First-principles data

r2SCAN shifted to the HSE06 gap gives Co2Sn3Te3 (space group R-3) an ordinary refractive index at 589 nm of 5.58 and a refractive index at 589 nm for light polarized along c of 5.66.
HSE06 predicts that Zn8Se7S (space group F-43m) has a calculated bandgap energy of 2.5 eV.
r2SCAN+U predicts that CaCoAs2O7 (space group P2_1/c, monoclinic) has a cell volume per atom of 13 A^3/atom.
r2SCAN predicts that Hf2N2S (space group Immm, orthorhombic) has an electron m* (∥ b) of 0.33 mₑ, an electron mass parallel to the a-axis of 0.45 mₑ and an electron effective mass me* along the c direction of 16 mₑ.
r2SCAN predicts that Bi6WO12 (space group R-3, rhombohedral) has a formation energy from the elements of -1.5 eV per atom.
r2SCAN gives La4NiPt3 (space group Pmm2) an average interband ε₂ between 800 and 2500 nm of 17.
r2SCAN+rVV10 gives 2H-GaSb a bulk modulus B of 55.8 GPa. Experiment gives GaSb (zincblende, F-43m) a bulk modulus of 56 GPa.
r2SCAN predicts that YbZn2 (space group Imma) has a Vzz(Zn) of 3.22 ×10²¹ V/m², an EFG asymmetry parameter η at the Zn site of 0.53, a Zn NQCC (absolute value) of 9.50 MHz and a highest NQR transition frequency for Zn of 2.72 MHz.